## cubic In7GaAs8 [No. 216]
r²SCAN+rVV10 results
crystallographic density D_x: 5.58 g/cm^3
energy relative to competing phases: 11 meV/atom
cohesive energy per atom: 3.24 eV per atom

## orthorhombic Pt2InGa [No. 59]
r2SCAN results
crystallographic density D_x: 12.99 g/cm^3
energy relative to competing phases: -16 meV/atom
cohesive energy per atom: 4.83 eV per atom
total density of states (TDOS) at E_F: 0.27 per eV per atom

## tetragonal Ba4SnSb [No. 107]
r2SCAN results
crystallographic density D_x: 4.90 g/cm^3
energy relative to competing phases: 76 meV/atom
cohesive energy per atom: 3.19 eV per atom
total density of states (TDOS) at E_F: 0.47 per eV per atom

## HfZrO4 [P-4m2]
r2SCAN results
crystallographic density D_x: 8.25 g/cm^3
energy relative to competing phases: 38 meV/atom
cohesive energy per atom: 7.64 eV per atom

## Na2SiO3 [Cmc21]
r2SCAN results
crystallographic density D_x: 2.65 g/cm^3
energy relative to competing phases: -46 meV/atom
cohesive energy per atom: 5.11 eV per atom
lab value: density 2.614 g/cm³

## orthorhombic Pb7GeO16 [No. 71]
HSEsol results
crystallographic density D_x: 9.52 g/cm^3
energy relative to competing phases: 40 meV/atom

## triclinic Ga5SnSb3Te [No. 1]
r²SCAN+rVV10 results
crystallographic density D_x: 5.53 g/cm^3
energy relative to competing phases: 20 meV/atom
cohesive energy per atom: 3.14 eV per atom

## trigonal Ba3Fe3SbSi2O14 [No. 150]
r²SCAN+U results
crystallographic density D_x: 4.88 g/cm^3
energy relative to competing phases: -16 meV/atom

## orthorhombic HfVP [No. 62]
r2SCAN results
crystallographic density D_x: 9.71 g/cm^3
energy relative to competing phases: -146 meV/atom
cohesive energy per atom: 5.98 eV per atom
total density of states (TDOS) at E_F: 0.42 per eV per atom

## orthorhombic BaY2Te4 [No. 62]
r2SCAN results
crystallographic density D_x: 5.44 g/cm^3
energy relative to competing phases: -33 meV/atom
cohesive energy per atom: 4.62 eV per atom

## In2AsP [P-4m2]
r²SCAN+rVV10 results
crystallographic density D_x: 5.20 g/cm^3
energy relative to competing phases: 5 meV/atom
cohesive energy per atom: 3.33 eV per atom

## alpha-thorium orthosilicate
r²SCAN+rVV10 results
crystallographic density D_x: 6.70 g/cm^3
energy relative to competing phases: -17 meV/atom
cohesive energy per atom: 7.43 eV per atom
lab value: density 6.7 g/cm³ (thorite)

## rhombohedral KPd2O3 [No. 166]
r2SCAN results
crystallographic density D_x: 5.00 g/cm^3
energy relative to competing phases: -48 meV/atom
cohesive energy per atom: 3.85 eV per atom

## monoclinic Sn5Se7 [No. 12]
r²SCAN+rVV10 results
crystallographic density D_x: 5.94 g/cm^3
energy relative to competing phases: 28 meV/atom
cohesive energy per atom: 3.45 eV per atom
total density of states (TDOS) at E_F: 0.19 per eV per atom

## rock-salt lead polonide
r²SCAN+rVV10 results
crystallographic density D_x: 9.54 g/cm^3
energy relative to competing phases: -143 meV/atom
cohesive energy per atom: 3.11 eV per atom
lab value: density 9.6 g/cm³ (halite)

## tetragonal KAu3Cd4 [No. 123]
r2SCAN results
crystallographic density D_x: 9.18 g/cm^3
energy relative to competing phases: 20 meV/atom
cohesive energy per atom: 2.17 eV per atom
total density of states (TDOS) at E_F: 0.36 per eV per atom